Sc5Ge3 in P63/mcm, Na substituting for Sc (15-fold site), 1 in 20 by r²SCAN -> energy of substitution 1.93 eV
GePt2 in P31m, Rh-on-Ge substitution (site 1 of 2), 1 in 9 by r²SCAN -> energy of substitution 2.48 eV
BaIrNiZn in R3m, Ga-on-Zn substitution, 1 in 8 by r²SCAN -> energy of substitution -0.51 eV
ZnIn2S2Se2 in P1, As substituting for S (site 2 of 2), 1 in 10 by HSE06 (remark: doubtful: it includes the strain energy of another functional's geometry) -> energy of substitution 1.93 eV
C5NbZr5 in C2/m, Hf-on-Zr substitution (site 1 of 3), 1 in 15 by HSE06 -> energy of substitution -0.01 eV
BW2 in I4/mcm, Ir-on-W substitution, 1 in 16 by AM05 (remark: doubtful: it includes the strain energy of another functional's geometry) -> energy of substitution 0.30 eV
HfTaNi6 in P-6m2, Pt substituting for Ni (site 1 of 2), 1 in 18 by GGA-PBEsol -> energy of substitution -0.63 eV
AuI in Cmme, Cl-on-I substitution, 1 in 16 by r2SCAN+rVV10 (remark: doubtful: it includes the strain energy of another functional's geometry) -> energy of substitution -0.11 eV
rock-salt YS in Fm-3m, Te substituting for S, 1 in 16 by SCAN (remark: doubtful: it includes the strain energy of another functional's geometry) -> energy of substitution 2.29 eV
S8V5 in C2/m, Cl-on-vanadium substitution (site 3 of 3), 1 in 10 by r²SCAN -> energy of substitution 4.43 eV
Ag3CaGa2 in P6/mmm, Al-on-Ga substitution, 1 in 12 by HSE06 -> energy of substitution -0.01 eV
wolframite-type InO4V in P2/c, Re-on-In substitution, 1 in 4 by r²SCAN (remark: doubtful) -> energy of substitution 1.31 eV
Li4TeO5 in P-1, N substituting for O (site 5 of 5), 1 in 20 by SevenNet-l3i5+D3(BJ) (machine-learned potential) -> energy of substitution 4.89 eV
D024 Pd3Ti, As-on-Ti substitution (site 2 of 2), 1 in 12 by r²SCAN -> energy of substitution 1.90 eV
B4N3P in Amm2, C substituting for P, 1 in 8 by LDA (remark: doubtful: it includes the strain energy of another functional's geometry) -> energy of substitution -2.79 eV
Ge5La in Immm, Al-on-Ge substitution (10-fold site), 1 in 20 by r2SCAN+SOC (remark: doubtful: it includes the strain energy of another functional's geometry) -> energy of substitution -0.14 eV